Simulation summary

compound, symmetry, system, theory, ¹⁴N isotropic hyperfine coupling constant [MHz], nitrogen-14 anisotropic hyperfine parameter (A∥ − a)/2 [MHz], ¹⁴N quadrupole coupling constant e²qQ/h [MHz], integrated spin magnetization in the atom's Voronoi volume [electrons]
beta-Si3N4, P63/m, "interstitial Si, charge -1, spin 1/2, about Cs symmetry, nucleus: N with 3 Si at 1.74 to 1.76 Å, 3.07 Å from the atom with the most spin, mean of 2 alike", PBEsol on HSE06 geometries, 3.56, 0.90, -2.23, 0.025